Calculated properties

BaSr2MnCl8 [P2/m] by r2SCAN+U+rVV10 shifted to the HSE06 gap → refractive index at long wavelengths 1.68, electronic permittivity 2.83, refractive index at 589 nm 1.70, birefringence at long wavelengths 0.028, birefringence at 589 nm 0.029, Abbe number 44